DFT results

When beta-InSe is calculated with r²SCAN+rVV10, the decomposition energy for Se(s) loss is 1.31 eV per Se atom.
When Pd3Si in Cmcm (no spin) is calculated with r²SCAN, the ΔH_f is -0.59 eV per atom. As measured, Pd3Si (Pnma) has a formation enthalpy of -253 kJ/mol (298 K).
When BaTiO in Cmcm is calculated with r²SCAN (remark: the magnetic order is undecided), the largest atomic magnetic moment is 0.09 Bohr magnetons, the saturation magnetic polarisation J_s is 0.00 T, the magnitude of the spin polarization at the Fermi level is 1 % and the lowest energy among non-FM spin configurations, referenced to FM is 3 meV per magnetic atom.
We ran HSE06 on SrNdCrRuO6 in P21 (remark: 4f levels left out) and found that its calculated direct gap E_g^dir is 2.02 eV.
We ran r²SCAN on Mn2PtAl in I-4m2 and found that its calculated band gap is 0.00 eV.
When AgBi2SbO6 in P21/m is calculated with r²SCAN+rVV10, the magnetic moment per atom is 0.00 μB per atom.
When Ag3Fe3Al2O3F12 in R32 is calculated with r²SCAN, the mass per unit volume is 4.57 g/cm^3, the energy above the lowest-energy combination of other phases is 63 meV atom⁻¹ and the E_coh per atom is 4.55 eV per atom.
When Y4As2Se3 in Cmcm is calculated with r²SCAN+rVV10, the calculated band gap is 0.07 eV.
When CoP2 in P21212 is calculated with r²SCAN, the magnetic moment per atom is 0.00 μB per atom.
When MnCo2Ga8 in Cmmm is calculated with r²SCAN (remark: the magnetic order is undecided), the magnetic moment per atom is 0.00 μB per atom.
We ran r²SCAN on MnV11N6 in Cm and found that its bulk modulus is 259 GPa.
We ran PET-MAD, harmonic, on a structure that the potential relaxed and DFT didn't on MgMoO in P4/nmm and found that its frequency of the softest zone-centre optic mode with a machine-learning interatomic potential (negative when imaginary) is 15 cm^-1, its MLIP highest zone-center phonon frequency without the non-analytical correction is 762 cm^-1, its lowest vibrational wavenumber among modes that double the unit cell (machine-learned force field, negative when imaginary) is 7 cm^-1, its largest imaginary phonon frequency from a machine-learning potential (given as negative, 0 if none) is 0 cm^-1, its maximum phonon frequency (machine-learning potential) is 762 cm^-1 and its average phonon frequency from a machine-learning interatomic potential is 304 cm^-1.
When Ni2MoO5 in P-1 is calculated with r²SCAN+U, the calculated direct gap E_g^dir is 2.27 eV.
When Hf3Te5 in P-1 is calculated with r²SCAN+rVV10, the mean atomic volume is 28.6 Å3/atom.
We ran r²SCAN+rVV10 on Al2SnAs2 in Amm2 and found that its ΔH_f is -0.39 eV per atom.
We ran derived from the RPA on the spins' coupling (on r²SCAN+U's orbitals) on brannerite-type MnV2O6 in C2/m (remark: too small to rank the orders) and found that its unsigned energy separation between parallel spin alignment and the most energetically favourable other spin arrangement (RPA) is 0.0 meV per magnetic atom.
We ran r²SCAN on ZrCoPd2 in Pm and found that its E_coh per atom is 5.21 eV per atom and its Fermi-level density of states is 0.44 per eV per atom.
We ran r²SCAN on HgSnAs2 in I-42d and found that its modulus of rigidity is 26 GPa and its modulus of elasticity in tension is 66 GPa.
When MnTaN in P4/nmm (double counting: following, bands: pbesol, kelvin: 600) is calculated with PBEsol+DMFT at 600 K, paramagnetic, the E_g (DMFT, paramagnetic) is 0.0 eV, the DMFT mass enhancement is 3.96, the Sommerfeld parameter γ per f.u. in dynamical mean-field theory (DMFT) is 64.4 mJ/(mol K²), the local magnetic moment at long times in dynamical mean-field theory is 1.79 Bohr magnetons and the equal-time local moment from DMFT is 2.57 Bohr magnetons.
We ran r²SCAN+rVV10 on Rb5S3F in P4/ncc and found that its calculated direct gap E_g^dir is 2.35 eV.
We ran r²SCAN on Sr5ZnSb4 in R3 (treated as non-magnetic) and found that its mean atomic volume is 33.5 Å3/atom.
We ran r²SCAN on Mn4Fe3 in I4/mmm and found that its largest atomic magnetic moment is 3.46 Bohr magnetons, its saturation magnetic polarisation J_s is 0.40 T, its magnitude of the spin polarization at the Fermi level is 11 % and its lowest energy among non-FM spin configurations, referenced to FM is -155 meV per magnetic atom.
When SrFe4O7 in P-31c is calculated with r²SCAN+U, the bulk modulus is 129 GPa.
We ran r²SCAN+rVV10 on PdGaF7 in Immm and found that its mass per unit volume is 4.83 g/cm^3, its energy above the lowest-energy combination of other phases is 291 meV atom⁻¹ and its E_coh per atom is 3.31 eV per atom.